crystal & symmetry & method & mean atomic volume [Å³/atom] \\
\hline
TaRuCoAl & #47 & MACE-MPA-0 (machine-learned potential) & 13.9 \\
CsKWBr6 & F-43m & r2SCAN & 32.9 \\